First-principles data

DFT-PBE gives Co7Zn6Ge2 [Fd-3m] a largest spin moment on one atom of 0.530 μB.

DFT (LDA) predicts that CdMn2SnO6 [P-3m1, no. 164] has a largest spin moment on one atom of 3.701 μB.